Calculated properties

According to LAK, TiHfMg2O6 (P4/mmm) has an electron effective mass of 0.33 electron masses. At the GGA-PBE level, AlIn2Cu3O6(010) surface (C2/m) (slab thickness = 9.6 Å) shows a surface energy of 0.94 J/m². According to GGA-PBE, Zn3Ge(100) surface (I4/mmm) (slab thickness = 4.0 Å) has a work function of 4.30 eV. According to r²SCAN, ReMgN2 (P63/mmc) has a formation energy of -0.45 eV per atom. At the GGA-PBEsol level, a Cu_Mo^{0} center (next to 8 Al and 2 Cu) in Al8NiCuMo2 (P4/mmm) (supercell of 24 atoms) shows a density of states within about 0.4 eV of the Fermi level of 0.352 states/eV per atom. At the GGA-PBE level, the (010) surface of WMo3 (Immm) (6.7 Å film) shows a density of states within about 0.2 eV of the Fermi level of 0.959 states/eV per atom. According to SCAN, AlV2C MAX phase(11-20) surface (P63/mmc) (slab thickness = 7.2 Å) has a work function of 3.83 eV. According to GGA-PBE, a V_P^{0} center (site 2 of 2) in Ga4P3As (Amm2) (32-atom simulation cell, with respect to the elemental phases) has a formation energy of 3.26 eV.